Calculated properties

When LiNbO3-type lithium metatantalate (+2.4% biaxial strain in the (0001) plane) is calculated with DFT-r2SCAN, the lowest q = 0 optical phonon frequency ν_opt (minus sign if imaginary) is 134.1 1/cm.

We ran DFT-PBE on Sr₂PdO₃ (space group Immm) (+2.4% biaxial strain in the (001) plane) and found that its lowest q = 0 optical phonon frequency ν_opt (minus sign if imaginary) is -96.55 1/cm.

We ran SevenNet-0 (machine-learned potential) on HgZnSe2 (space group P3m1) (on the lattice of HgZnS2) and found that its lowest q = 0 optical phonon frequency ν_opt (minus sign if imaginary) is 23.32 1/cm.

When hexagonal zinc monosulfide (+2.4% uniaxial strain along [11-20]) is calculated with PW91, the lowest q = 0 optical phonon frequency ν_opt (minus sign if imaginary) is 67.79 1/cm.

When Cd₂SeTe (space group P-4m2) (+2% biaxial strain in the (001) plane) is calculated with Stillinger-Weber (force field), the lowest q = 0 optical phonon frequency ν_opt (minus sign if imaginary) is 87.85 1/cm.

We ran PET-OMAD-S+D3(BJ) (machine-learned potential) on SrHfSb₂Te₂ (space group P4mm) (-2.25% biaxial strain in the (100) plane) and found that its lowest q = 0 optical phonon frequency ν_opt (minus sign if imaginary) is 59.53 1/cm.

When NbCo₂Al (space group P4/mmm) is calculated with AM05, the lowest q = 0 optical phonon frequency ν_opt (minus sign if imaginary) is 170.6 1/cm.

We ran MACE-MPA-0 (machine-learned potential) on Hf3NbN4 (space group P4/mmm) and found that its lowest q = 0 optical phonon frequency ν_opt (minus sign if imaginary) is 75.82 1/cm.

We ran PET-OMat-S (machine-learned potential) on Y₂ScInN₄ (space group P2/m) and found that its lowest q = 0 optical phonon frequency ν_opt (minus sign if imaginary) is 98.57 1/cm.

When a nanosheet of iron monoselenide (FeSe) is calculated with DFT-PBE (remark: doubtful), the lowest q = 0 optical phonon frequency ν_opt (minus sign if imaginary) is 145.3 1/cm.

When Na3VO4 (space group I-42m) is calculated with PET-OMat-S (machine-learned potential), the lowest q = 0 optical phonon frequency ν_opt (minus sign if imaginary) is 134.7 1/cm.

We ran DFT-r2SCAN on In₃GaSe₄ (space group I-42m) (+1% biaxial strain in the (001) plane) and found that its lowest q = 0 optical phonon frequency ν_opt (minus sign if imaginary) is -42.68 1/cm.

When Hf₂TiNb₂N₅ (space group I4mm) is calculated with PET-OMAD-S (machine-learned potential), the lowest q = 0 optical phonon frequency ν_opt (minus sign if imaginary) is 77.55 1/cm.

We ran PBE+D3(BJ) on MgCaCl₄ (space group P2/m) and found that its lowest q = 0 optical phonon frequency ν_opt (minus sign if imaginary) is 74.54 1/cm, its mean electronic dielectric constant ε_∞ is 2.850 and its long-wavelength index of refraction (isotropic average) is 1.688.

We ran PBEsol+U on CdInAlO₄ (space group R3m) and found that its lowest q = 0 optical phonon frequency ν_opt (minus sign if imaginary) is 68.67 1/cm.

We ran PET-OMAD-S (machine-learned potential) on NbWO₅ (space group Pmc2₁) and found that its lowest q = 0 optical phonon frequency ν_opt (minus sign if imaginary) is 57.72 1/cm.